Computed values

- InGaZnO4 (P2/m, no. 10), Si_Ga-Vac_Zn associate, Ga and Zn ordered in rows, charge -1, atom: O with 1 Si at 1.65 Å and 2 Zn at 2.00 to 2.04 Å, 1.6 Å from the defect: PBEsol ΔSCF on r2SCAN geometries (remark: such values missed their lab check) O 1s binding energy shift with respect to the corresponding site in the pristine bulk 0.23 eV, O 1s binding energy minus its site-averaged value in the defect-free lattice 0.33 eV
- tetragonal perovskite BaTiO3, point defect C_O, at the 2c position, 2 × Ti at ⟨d⟩ = 1.99 Å: HSE (remark: the perfect host is probably unstable at 0 K) d_NN(C–O) at q = +4 1.26 Å, C off-site displacement, q = +4 0.97 Å, d_NN(C–Ti) at q = -2 1.89 Å, C off-site displacement, q = -2 0.02 Å
- polar o-phase of ZrO2 (Pca2₁), film orientation (011), biaxial strain ε = -3%: DFT-LDA (remark: not checked against measurements) calculated bandgap 3.91 eV
- monoclinic HfO2, point defect Co_Hf, charge -2, spin 3/2, about C1 symmetry, nucleus: Co with 6 O at 2.06 to 2.29 Å, part of the defect and with the most spin: PBEsol on HSE06 geometries atomic spin population (Voronoi partitioning) 2.604 electrons
- clean Ru(0001), reaction HfCl4 → HfCl3* + Cl* at a full inhibitor layer of CF3COOH (bound by CF3COOH → C2O2F3* + ½ H2; 6.3 per nm²), less one molecule per cell,, A = 1.57 nm² per cell: optB88-vdW//r2SCAN+rVV10 (remark: not checked against measurements; from a constrained structure, not a true saddle; includes a rearrangement of the surface; the inhibitors move aside, over an unknown barrier; the top may be a constrained point on the way into the layer) energy of the transition state with respect to the separated reactants 0.55 eV, change in transition-state energy on inhibition, inhibited minus uninhibited, most favourable site on each surface 2.79 eV
- monoclinic HfO2(010) slab contacted on both sides by TiN(001), with a surplus of 7.5 O atoms nm⁻², Hf atom (bonded to 6 O at 1.96 to 2.23 Å; 3.0 Å into the monoclinic HfO2(010) from the electrode's outer plane) in a stack: LAK ΔSCF on r2SCAN geometries (remark: atoms' shifts narrowly missed their lab check; one small model of the interface; the shift's zero is unsure by a few tenths of an eV; the frozen core made Hf's shifts 21% too large in test molecules) Hf 4f XPS chemical shift referenced to the average binding energy of sites 3 to 5.5 Å from the metal in monoclinic HfO2(010) -0.21 eV
- Si(100)-(2×1) fully covered by NH2–Si–Si–H dimers, all oriented the same way within the row, etch step (*Si)2(*SiH)Si(NH2) + HF(g) → (*Si)(*SiH)SiF(NH2) + *SiH (HF breaking the Si-Si back bond), simulation cell of 1.18 nm²: transition-state theory on r2SCAN+rVV10 (remark: this method missed its lab check on barriers) log10 of the rate of passage through the TS in s⁻¹ per free site from the gas-phase reactant at 1 Torr and 250 °C -5.3, log10 of the rate of passage through the TS in s⁻¹ per free site from the gas-phase reactant at 1 Torr and 600 °C -1.9, log10 of the elementary-step rate constant in s⁻¹ from the adsorbed state at T = 25 °C -14.1, log10 of the elementary-step rate constant in s⁻¹ from the adsorbed state at T = 250 °C -2.3, log10 of the elementary-step rate constant in s⁻¹ from the adsorbed state at T = 600 °C 4.1
- amorphous In-Ga-O with In:Ga = 3:1, O atom (bonded to 3 In and 1 Ga at 1.87 to 2.21 Å), quenched, defect-free, sample ID 4: HSE06 on r2SCAN geometries (remark: such values missed their lab check; a learned potential made the glass; the sign means little, as η is near 1) NQCC C_Q for ¹⁷O 2.76 MHz
- polar o-phase of Hf0.5Zr0.5O2 (Pca2₁), (111) thin film under 0% biaxial strain, one quasirandom Hf16Zr16O64 supercell: r2SCAN+rVV10 effective number of nearest neighbors of Hf 6.8, average first-shell bond length of Hf 2.133 Å, effective number of nearest neighbors of Zr 6.8, average first-shell bond length of Zr 2.145 Å, effective number of nearest neighbors of O 3.4, average first-shell bond length of O 2.138 Å
- alpha-quartz SiO2 (P3_221, no. 154), point defect Vac_O, net charge +2 e: r²SCAN Bader effective charge of an individual Si atom at a distance of 1.5 Å from the defect center 3.21 e, ⟨q_Bader⟩ over 2 O atoms at 1.8 Å from the defect centre -1.60 e, Bader effective charge of an individual O atom at a distance of 1.9 Å from the defect center -1.60 e, Bader effective charge of an individual Si atom at a distance of 3.1 Å from the defect center 3.24 e, ⟨q_Bader⟩ over 2 Si atoms at 3.2 Å from the defect centre 3.23 e, ⟨q_Bader⟩ over 2 O atoms at 3.3 Å from the defect centre -1.63 e
- hydroxylated wurtzite ZnO(10-10), with 3.0 terminal OH, 3.0 bridging OH and 3.0 H2O per nm², surface Zn atom (bonded to 4 O; 2.6 Å below the surface's top heavy atom; one of 8 alike): r2SCAN ΔSCF on r2SCAN+rVV10 geometries E_B(Zn 2p3/2) − E_B(substrate Zn 2p3/2) 0.24 eV, initial-state contribution to the substrate-referenced zinc 2p3/2 binding-energy shift 0.07 eV, screening component of the substrate-referenced zinc 2p3/2 binding-energy shift 0.17 eV
- bare TiN(100), bis(ethylcyclopentadienyl)ruthenium adsorbed on a full inhibitor layer of hexamethyldisilazane (bound by SiMe3(NHSiMe3) → Si2C6H18N* + ½ H2; 1.7 per nm²), 1.78 nm² cell, gas at 10 Pa: transition-state theory on r2SCAN+rVV10 (remark: not checked against measurements; its electronic state is in doubt; with estimated vibrations) log10 of the equilibrium site occupancy (fraction of sites) by the intact molecule at 250 °C, neglecting reactions -5.1
- a-Al2O3 with F coverage of 7.2 nm⁻², surface Al atom (bonded to F and 3 O, and to F of the adsorbate; 3.5 Å below the adsorbate-free surface's top heavy atom) beside reacted MoF6 (turned into F6MoO (with O from the slab, on Al)), at a coverage of 0.90/nm²: r2SCAN on r2SCAN+rVV10 geometries (remark: one small patch, and a learned potential made the glass; the surface is metastable, as it has a lower form; other products may be lower) Al Bader charge (ground state) 2.52 e, Al Bader charge (core-hole state, incl. hole charge) 3.03 e
- reactant complex of the gas-phase ligand exchange Pt(MeCp)(CH3)3 + AlH3 → PtH(CH3)3 + AlH2(MeCp), total electron spin 0: ωB97M-V//ωB97X-D3(BJ) (remark: not checked against measurements) enthalpy relative to the separated reactants at 298 K -30.8 kJ mol⁻¹
- single Bi atom on freestanding pristine monolayer GaS: r2SCAN+rVV10 (remark: this method missed its lab check) E_b at the lowest-energy site, relative to the free atom (positive = bound) 0.20 eV, transition-state energy for penetration relative to the free atom 3.33 eV, ΔE at the most stable site vs. bulk Bi 2.34 eV, transition-state energy for passing through the sheet, relative to bulk Bi 5.88 eV
- the bcc Mo(110) / CsCl-type RuSi(110) junction, listed from the bottom up, matched at 11:6 surface cells, strained by up to 1.8%, each crystal's close-packed rows turned from the last one's by 9°: LAK + Landauer transport (remark: the same calculation in r2SCAN missed its lab check on sharp joins of pure metals; an idealized interface) area-normalized resistance 4.10 fΩ m², average electron reflection coefficient, incident from the bottom Mo 85.3 %, average reflection probability of electrons arriving from the overlying RuSi 54.8 %, ballistic Landauer conductance per unit area 0.1707 ×10¹⁵ S/m²
- ferroelectric LiTaO3 (R3c), Ru on Li's site: r²SCAN d_NN(Ru–O) at q = -1 2.09 Å, Ru off-site displacement, q = -1 0.41 Å
- single Bi adatom on a free-standing pristine 1T-SnS2 monolayer: rev-vdW-DF2 on r2SCAN+rVV10 geometries (remark: not checked against measurements) penetration barrier through the sheet from the landing site 3.10 eV, activation energy for penetration of the sheet from its lowest-energy site 3.65 eV
- reaction 2 Ni(tmeda)Cl2(g) + 7 Al(CH3)3(g) → Ni2Al3(s) + 4 Al(CH3)2Cl(g) + 2 tmeda(g) + 13 CH3(g), tmeda: tetramethylethylenediamine: ωB97M-V with measured sublimation enthalpies and rev-vdW-DF2's formation energy of the solid (remark: this method missed its lab check) reaction enthalpy at 298 K 17.26 eV
- Al(C2H5)F(ads) on NiAl(110) with Al/Ni termination: optB88-vdW//rev-vdW-DF2 (remark: the same calculation in rev-vdW-DF2 missed its lab check) formation energy (reference phases: Al(s), CH4(g), HF(g), H2(g)) -1.60 eV
- outward diffusive transport of oxygen at the aluminum termination of θ-CuAl2(001), 1.4 O atoms/nm², from the most stable subsurface site within 2.15 Å of the surface to the most stable surface site: RPBE + harmonic transition-state theory on rescaled rev-vdW-DF2 geometries and vibrations (remark: not checked against measurements) log10 of the rate coefficient in 1/s at 200 °C 3.4, log10 of the rate coefficient in 1/s at 300 °C 5.1, log10 of the rate coefficient in 1/s at 400 °C 6.3
- gas-phase reaction MoOCl4 + SiF(OSiH3)3 → MoOCl3F + SiCl(OSiH3)3, second reactant: a molecular model of a fluoride; surface modeled: silica: CCSD(T)//ωB97X-D3(BJ) (remark: not checked against measurements) ΔH_rxn at 298 K 48.6 kJ mol⁻¹
- 4H-SiC, point defect W_Si, Wyckoff 2a site, 4-fold coordinated by C, mean neighbour distance 1.88 Å: r²SCAN d_NN(W–C) at q = 0 2.03 Å, W off-site displacement, q = 0 0.11 Å
- five-coordinate site of α-AlF3(01-12), top Al atom (originally bonded to 5 F) carrying 1 acnac (the surface has 1 F fewer; acnac = 4-iminopent-2-en-2-olate), surface area of 1.92 nm² per cell: r2SCAN+rVV10 atomic charge of Al from Bader analysis 2.64 e, total Bader charge of the ligands -0.77 e, displacement of the Al atom toward the vacuum 0.24 Å, shortest bond length between the Al atom and the surface 1.79 Å, number of unbroken bonds between the Al atom and the surface 5